Calculated properties

Calculations on the aqueous cleavage of the Si-H bond of Si(GeH3)3-H (a cluster model of SiGe) by NH2O⁻ (3 further explicit waters, etchant at 1 mol/L, associative path) with r2SCAN-D4/SMD//B3LYP-D4 (remark: this method missed its lab check) yield a Gibbs free energy of association of the separated reactants into the reactant complex at 25 °C of 28.1 kJ mol⁻¹, a Gibbs free energy of the intermediate (adduct) relative to the separated reactants at 25 °C of 7.0 kJ mol⁻¹, a ΔG(TS2, Si–H cleavage + H transfer) vs. separated reactants at 25 °C of 67.4 kJ mol⁻¹ and a ΔG of the product complex vs. separated reactants (25 °C) of -40.1 kJ mol⁻¹.

With ωB97M-V/SMD//B3LYP-D4, we obtain for the aqueous cleavage of the Sn-O bond of Sn(CH3)(OH)2-OSn(OH)2CH3 (a cluster model of a tin-oxo resist) by water (hydrolyzed in pure water, 3 more waters included explicitly) (remark: this method missed its lab check; includes the metal's uptake of water; the metal may hold too few waters; forms with a further bridge, which can be much lower, were left out) a Gibbs free energy of association of the separated reactants into the reactant complex at 25 °C of -15.8 kJ mol⁻¹, a Gibbs energy of activation Δ‡G from separated reactants (tin–oxygen bond cleavage, T = 25 °C) of 3.9 kJ mol⁻¹ and a ΔG of the product complex vs. separated reactants (25 °C) of -6.3 kJ mol⁻¹.

Calculations on the aqueous cleavage of the Zn-O bond of Zn(OH)(H2O)2-OIn(OH)2(H2O) (a cluster model of an oxide of In, Ga, Zn or Sn, such as IGZO or ITO) by H3PO4 (3 further explicit waters, etchant at 1 mol/L, a path on which the metal first binds the new group) with PBE0-D3(BJ)/SMD//B3LYP-D4 (remark: this method missed its lab check; includes the metal's uptake of water; the metal may hold too few waters; forms with a further bridge, which can be much lower, were left out) yield a Gibbs free energy of association of the separated reactants into the reactant complex at 25 °C of -63.7 kJ mol⁻¹, a ΔG‡(TS1) vs. separated reactants (Zn–O formation, 25 °C) of -51.6 kJ mol⁻¹ and a Gibbs free energy ΔG at 25 °C of the second transition state, in which the Zn–O bond breaks and H is transferred, referenced to infinitely separated reactants of -38.6 kJ mol⁻¹.

Calculations on In–N bond cleavage in [In(OH)3–NH2]⁻ (a cluster model of InN in alkaline solution) by aqueous HF2⁻ (extra explicit waters: 3, etchant: 1 M, path: new group binds to the metal first) with ωB97M-V/C-PCM//B3LYP-D4 (remark: this method missed its lab check; continuum solvation is poor at so high a charge; includes the metal's uptake of water; the metal may hold too few waters) yield a Gibbs free energy of association of the separated reactants into the reactant complex at 25 °C of -46.7 kJ mol⁻¹ and a Gibbs free energy of the first intermediate (bond intact, new non-water ligand on the metal) relative to the separated reactants at 25 °C of -65.0 kJ mol⁻¹.

Calculations on the breaking of the silicon-silicon bond in SiH2(SiH3)-SiH3 (a molecular model of silicon) by the OH⁻ ion in water (2 additional explicit water molecules, 1 M etchant, associative mechanism) with ωB97M-V/C-PCM//B3LYP-D4 (remark: this method missed its lab check) yield a Gibbs free energy of association of the separated reactants into the reactant complex at 25 °C of 37.8 kJ mol⁻¹, a ΔG‡(TS1) vs. separated reactants (Si–O formation, 25 °C) of 27.6 kJ mol⁻¹, a Gibbs energy change from the separated reactants to the first intermediate (adduct) at 25 °C of 11.2 kJ mol⁻¹, a Gibbs free energy ΔG at 25 °C of the second transition state, in which the Si–Si bond breaks, referenced to infinitely separated reactants of 26.8 kJ mol⁻¹, a free energy of intermediate 2, with the bond cleaved and a new group on the centre, relative to the isolated reactants at 25 °C of 9.8 kJ mol⁻¹ and a TS3 free energy referenced to the free reactants (H transfer, 25 °C) of 13.6 kJ mol⁻¹.

Calculations on SiH2F-SiH3 + HF2⁻ + NH4⁺ (aqueous Si–Si cleavage, Si cluster model) (associative route in 1 M pre-associated etchant with 3 extra explicit solvent waters) with PBE0-D3(BJ)/SMD//B3LYP-D4 (remark: this method missed its lab check) yield a Gibbs free energy of association of the separated reactants into the reactant complex at 25 °C of 20.9 kJ mol⁻¹, a ΔG(separated reactants → TS1) for Si-F formation with 2 H transfers at 25 °C of 30.5 kJ mol⁻¹, a Gibbs energy change from the separated reactants to the first intermediate (adduct) at 25 °C of 13.4 kJ mol⁻¹, a Gibbs free energy ΔG at 25 °C of the second transition state, in which the Si–Si bond breaks, referenced to infinitely separated reactants of 75.6 kJ mol⁻¹, a free energy of intermediate 2, with the bond cleaved and a new group on the centre, relative to the isolated reactants at 25 °C of 74.2 kJ mol⁻¹ and a ΔG(separated reactants → TS3, 25 °C) for Si–O formation coupled with 3 H transfers of 73.1 kJ mol⁻¹.

With LC-ωPBE-D3(BJ)/SMD//B3LYP-D4, we obtain for cleavage of the SiH-Si back bond (the Si-Si bond) by aqueous HF2⁻ and NH4⁺ at a corner of a ten-atom Si cluster capped with H, representing a Si(111) face (associative route in 1 M pre-associated etchant with 3 extra explicit solvent waters) (remark: this method missed its lab check) a Gibbs free energy of association of the separated reactants into the reactant complex at 25 °C of 24.6 kJ mol⁻¹, a ΔG(separated reactants → TS1) for Si-F formation with 2 H transfers at 25 °C of 81.1 kJ mol⁻¹, a Gibbs energy change from the separated reactants to the first intermediate (adduct) at 25 °C of 77.1 kJ mol⁻¹, a free energy of intermediate 2, with the bond cleaved and a new group on the centre, relative to the isolated reactants at 25 °C of 122.4 kJ mol⁻¹, a Gibbs free energy change at 25 °C from the separated reactants to the third transition state (2 H transfers) of 127.8 kJ mol⁻¹ and a ΔG of the product complex vs. separated reactants (25 °C) of -21.0 kJ mol⁻¹.

With DLPNO-CCSD(T)/CBS//B3LYP-D4 plus ωB97M-V/SMD solvation, we obtain for the aqueous cleavage of the Si-O bond of Si(OH)2F-OH by two HF (associative route in 1 M pre-associated etchant with 3 extra explicit solvent waters) (remark: this method missed its lab check) a Gibbs free energy of association of the separated reactants into the reactant complex at 25 °C of 21.9 kJ mol⁻¹, a ΔG(separated reactants → TS1) for Si-F formation with 4 H transfers at 25 °C of 54.0 kJ mol⁻¹, a Gibbs free energy of the intermediate (adduct) relative to the separated reactants at 25 °C of 15.2 kJ mol⁻¹, a ΔG(isolated reactants → transition state 2) for cleavage of the Si–O bond at 25 °C of 24.6 kJ mol⁻¹ and a ΔG of the product complex vs. separated reactants (25 °C) of -7.2 kJ mol⁻¹.

Calculations on Si-N bond breaking by HF2⁻(aq) in SiCN modeled as a SiF3-NHSi(CH3)3 cluster (3 additional explicit water molecules, 1 M etchant, associative mechanism) with ωB97M-V/C-PCM//B3LYP-D4 (remark: this method missed its lab check) yield a Gibbs free energy of association of the separated reactants into the reactant complex at 25 °C of 35.1 kJ mol⁻¹, a Gibbs energy change from the separated reactants to the first intermediate (adduct) at 25 °C of -6.5 kJ mol⁻¹, a G(TS2, 2 H transfers) − G(separated reactants) at 25 °C of 21.4 kJ mol⁻¹, a second-intermediate free energy referenced to the free reactants (adduct, 25 °C) of -6.5 kJ mol⁻¹, a relative Gibbs energy of the third transition state (Si-O bond formation, 25 °C, separated reactants = 0) of 2.4 kJ mol⁻¹ and a relative free energy ΔG of the adduct INT3 at 25 °C with the separated reactants as reference of -41.7 kJ mol⁻¹.

With LC-ωPBE-D3(BJ)/SMD//B3LYP-D4, we obtain for the aqueous cleavage of the Sn-O bond of Sn(CH3)2(OH)-OSn(OH)2CH3 (a cluster model of a tin-oxo resist) by H2O2 (keeping its O-O bond) (extra explicit waters: 3, etchant: 1 M, path: new group binds to the metal first) (remark: this method missed its lab check; includes the metal's uptake of water; the metal may hold too few waters; forms with a further bridge, which can be much lower, were left out) a Gibbs free energy of association of the separated reactants into the reactant complex at 25 °C of -3.0 kJ mol⁻¹, a Gibbs free energy of the first transition state (Sn-O bond formation and H transfer) relative to the separated reactants at 25 °C of 16.9 kJ mol⁻¹, a ΔG(separated reactants → intermediate) at 25 °C, with the bond still intact and a new ligand other than water on the metal of -5.2 kJ mol⁻¹ and a ΔG of the product complex vs. separated reactants (25 °C) of 5.8 kJ mol⁻¹.

With PBE0-D3(BJ)/SMD//B3LYP-D4, we obtain for the aqueous oxidation of the Si-Sb bond of Si(OH)3-SbH2 (a cluster model of antimony-doped silicon) by HO2⁻ (stepwise oxidative pathway, 1 M etchant, 3 added explicit waters) (remark: this method missed its lab check) a Gibbs free energy of association of the separated reactants into the reactant complex at 25 °C of -19.1 kJ mol⁻¹, a ΔG‡(TS1) vs. separated reactants (Si–O formation, 25 °C) of 24.1 kJ mol⁻¹, a Gibbs free energy of the intermediate (adduct) relative to the separated reactants at 25 °C of 4.8 kJ mol⁻¹, a relative Gibbs energy of TS2 at 25 °C (forming Sb–O, breaking Si–Sb and O–O, transferring H, separated reactants = 0) of 5.3 kJ mol⁻¹ and a ΔG of the product complex vs. separated reactants (25 °C) of -424.1 kJ mol⁻¹.

With PBE0-D3(BJ)/SMD//B3LYP-D4, we obtain for the Si-O bond-breaking step in wet etching of low-k SiCOH (modeled by the Si(OSiH3)(CH3)2-OSiH3 cluster) by aqueous H2PO4⁻ (3 additional explicit water molecules, 1 M etchant, associative mechanism) (remark: this method missed its lab check) a Gibbs free energy of association of the separated reactants into the reactant complex at 25 °C of 23.8 kJ mol⁻¹, a Gibbs free energy of the intermediate (adduct) relative to the separated reactants at 25 °C of 80.8 kJ mol⁻¹, a Gibbs free energy ΔG at 25 °C of the second transition state, in which the Si–O bond breaks and H is transferred, referenced to infinitely separated reactants of 83.7 kJ mol⁻¹ and a ΔG of the product complex vs. separated reactants (25 °C) of 16.3 kJ mol⁻¹.